Calculated properties

When a S-for-O substitution in O3SnTa (space group C2) (4c (0.15, 0.63, 0.34)) is calculated with HSE06, the transition level above valence band (+2/+1) is 0.06 eV, the transition level below conduction band (+2/+1) is 0.00 eV, the transition level above valence band (+1/0) is 0.06 eV and the transition level below conduction band (+1/0) is 0.00 eV. When interstitial H in HgCd2SeS2 (space group Cmc21) is calculated with HSE06, the transition level above valence band (+1/0) is 1.38 eV and the transition level below conduction band (+1/0) is 0.01 eV. When an O self-interstitial in Mo2O8Zr (space group C2/m) is calculated with HSE06, the transition level above valence band (+1/0) is 1.63 eV, the transition level below conduction band (+1/0) is 2.80 eV, the transition level above valence band (0/-2) is 2.80 eV and the transition level below conduction band (0/-2) is 1.63 eV. We ran DD-RSH-CAM on Cd on As's site in CaAl2Si2-type BaCd2As2 (space group P-3m1) (remark: further charges may be stable) and found that its transition level above valence band (+3/+2) is 0.13 eV, its transition level below conduction band (+3/+2) is 0.91 eV, its transition level above valence band (+2/+1) is 0.38 eV, its transition level below conduction band (+2/+1) is 0.66 eV, its transition level above valence band (+1/0) is 0.54 eV and its transition level below conduction band (+1/0) is 0.49 eV. We ran r²SCAN with HSE06 band edges on an interstitial H atom in BaF7P (space group P-1) and found that its transition level above valence band (+1/-1) is 5.55 eV and its transition level below conduction band (+1/-1) is 3.14 eV. We ran HSE06 on a Nb-for-Sn substitution in BiO6SbSn (space group P-31c) and found that its transition level above valence band (+1/0) is 2.78 eV, its transition level below conduction band (+1/0) is 0.67 eV, its transition level above valence band (0/-1) is 3.14 eV and its transition level below conduction band (0/-1) is 0.30 eV. We ran r²SCAN with HSE06 band edges on an In-for-C substitution in 4H-CSi (space group P63mc) (Wyck. 2b, frac. coords. 1/3 2/3 0.44) (remark: further charges may be stable) and found that its transition level above valence band (0/-1) is 2.23 eV and its transition level below conduction band (0/-1) is 0.91 eV. When the O vacancy in Ba2O16Zr7 (space group R-3) (18f lattice site located at 0.01, 0.29, 0.14) is calculated with DD-RSH-CAM (remark: further charges may be stable), the transition level above valence band (+2/+1) is 4.50 eV, the transition level below conduction band (+2/+1) is 1.99 eV, the transition level above valence band (+1/0) is 4.73 eV and the transition level below conduction band (+1/0) is 1.77 eV. When a Mg-for-Dy substitution in Cs3DyS6Tb2 (space group C2/m) is calculated with r²SCAN+rVV10 with HSE06 band edges (remark: further charges may be stable; 4f levels left out), the transition level above valence band (+1/0) is 0.51 eV, the transition level below conduction band (+1/0) is 2.48 eV, the transition level above valence band (0/-1) is 0.64 eV and the transition level below conduction band (0/-1) is 2.35 eV. We ran r²SCAN with HSE06 band edges on the N vacancy in Mg2N2Sr (space group P-3m1) (remark: further charges may be stable) and found that its transition level above valence band (+3/+2) is 0.27 eV, its transition level below conduction band (+3/+2) is 2.65 eV, its transition level above valence band (+2/+1) is 1.11 eV, its transition level below conduction band (+2/+1) is 1.80 eV, its transition level above valence band (+1/0) is 2.90 eV and its transition level below conduction band (+1/0) is 0.01 eV. When a Li-for-Mg substitution in low clinoenstatite MgO3Si (4e site (0.24, 0.01, 0.46)) is calculated with DD-RSH-CAM (remark: further charges may be stable), the transition level above valence band (+1/0) is 2.29 eV, the transition level below conduction band (+1/0) is 7.03 eV, the transition level above valence band (0/-1) is 3.03 eV and the transition level below conduction band (0/-1) is 6.28 eV. We ran HSE06 on a N-for-O substitution in double perovskite Ca2INaO6 (4e site (0.18, 0.17, 0.45)) and found that its transition level above valence band (+1/0) is 1.39 eV, its transition level below conduction band (+1/0) is 3.50 eV, its transition level above valence band (0/-1) is 2.61 eV and its transition level below conduction band (0/-1) is 2.28 eV. We ran r2SCAN on a C-for-O substitution paired with a Hf-for-Si substitution in alpha-quartz O2Si (space group P3221) (remark: C_O–Hf_Si(+2) may not be converged; C_O–Hf_Si(+1) may not be converged; the host may rearrange around C_O–Hf_Si(+1); the host may rearrange around C_O–Hf_Si(+2)) and found that its transition level above valence band (+2/+1) is 1.55 eV. We ran HSE06 on the Al vacancy in Al3GaO6 (space group P-1) (2i site at (0.32, 0.08, 0.68)) (remark: further charges may be stable) and found that its transition level above valence band (+2/+1) is 0.68 eV, its transition level below conduction band (+2/+1) is 5.12 eV, its transition level above valence band (+1/-1) is 1.47 eV, its transition level below conduction band (+1/-1) is 4.33 eV, its transition level above valence band (-1/-2) is 1.79 eV and its transition level below conduction band (-1/-2) is 4.01 eV. We ran r²SCAN+rVV10 with HSE06 band edges on a vanadium-for-Bi substitution in orthorhombic Bi2Se3 (4c (0.34, 0.25, 0.96)) and found that its transition level above valence band (+2/+1) is 0.38 eV, its transition level below conduction band (+2/+1) is 1.15 eV, its transition level above valence band (+1/0) is 0.60 eV, its transition level below conduction band (+1/0) is 0.93 eV, its transition level above valence band (0/-1) is 0.97 eV and its transition level below conduction band (0/-1) is 0.56 eV. We ran r²SCAN with HSE06 band edges on Zr on Y's site in YIn3S6 (space group P21/m) (remark: further charges may be stable) and found that its transition level above valence band (+1/0) is 1.97 eV and its transition level below conduction band (+1/0) is 0.01 eV.